crystal, symmetry, system, theory, remark, result
aluminum nitride AlN, -, "interstitial gallium (Ga_i) diffusion, charge state +1", DFT-HSE06, -, migration energy for two-dimensional diffusion in the (0 0 1) plane 0.33 eV
4H-SiC, -, "interstitial zirconium (Zr_i) diffusion, charge state +4", CCSD(T) embedded in RPA+, this method missed its lab check, barrier height for (0 0 1) in-plane migration 2.01 eV
zinc-blende BN, -, "interstitial silver (Ag_i) diffusion, charge state +1", CCSD(T) embedded in RPA+, this method missed its lab check, migration barrier in all three dimensions 1.48 eV
wurtzite BeO, -, "interstitial copper (Cu_i) diffusion, charge state +1", DFT-HSE06, this method missed its lab check, barrier height for (0 0 1) in-plane migration 0.39 eV
corundum Al2O3, -, "interstitial palladium (Pd_i) diffusion, charge state 0", DFT-r2SCAN, this method missed its lab check, barrier height for (0 0 1) in-plane migration 1.61 eV
gallium nitride GaN, -, "interstitial lanthanum (La_i) diffusion, charge state +3", DFT-r2SCAN, "In r2SCAN a form with the displaced host atom further from the guest, or the host further rearranged, lies up to 0.8 eV below the lowest compact form", migration energy for two-dimensional diffusion in the (0 0 1) plane 0.86 eV; upper bound on the 3D migration barrier 1.40 eV
zinc selenide ZnSe, -, "interstitial ruthenium (Ru_i) diffusion, charge state +2", DFT-HSE06, "The program warned of excitonic_instability at the lowest form or on the highest hop, so an electronic state may not be the lowest; At the highest saddle the closed shell isn't the lowest electronic state; If the spin changes on the way, to 2 unpaired electrons, the barrier in r2SCAN in the smaller cell could be as low as 1.50 eV; If the spin changes on the way, to 4 unpaired electrons, the barrier in r2SCAN could be as low as 1.34 eV", energy barrier for three-dimensional migration 2.38 eV
Cu2CoSnS4, I-42m, "Cu migration by the interstitial mechanism, charge: 1, path: the easiest", r2SCAN on a learned potential's paths, -, migration energy barrier 0.17 eV